The etch step (*O)SiF3 + CF3(g) → *OCF3 + SiF3(g) (CF3• breaking the last Si-O back bond, from the O side; once the site has reacted with 1 HF) on amorphous SiO2 (4.1 F nm⁻²) (bonded neighbors of one Si in the initial state: F (1.56 Å), F (1.56 Å), F (1.57 Å), O (1.60 Å), lateral cell area 1.45 nm²) was studied in ωB97M-V//r2SCAN+rVV10 (remark: r2SCAN+rVV10 missed its lab check on barriers; one patch of a glass that a learned potential made; one site of one small amorphous model; semilocal DFT tends to lower or remove radicals' barriers; the surface is metastable, as it has a lower form), where its activation barrier (from the adsorbed state) equals 2.65 eV, its transition-state energy (relative to the separated reactants) equals 2.47 eV and its reverse barrier (from the adsorbed products) equals 0.81 eV.
Within rev-vdW-DF2//r2SCAN+rVV10, the reaction PCl2* → PCl* + Cl* (decomposition of an adsorbed fragment; the group's Cl moves to a surface Ge atom that is two bonds from its site, and its P atom bonds to a surface Ge atom that is bonded to its site) at neighbouring atoms of two dimers in one row (Ge-PCl2 and Ge-Cl) on (001)-(2×1) surface of Ge, clean away from the reaction site (cell cross-section 2.56 nm² parallel to the surface) (remark: r2SCAN+rVV10 missed its lab check on barriers; a spin crossing wasn't calculated) is found to have an activation barrier of 0.58 eV and a reverse barrier of 0.86 eV.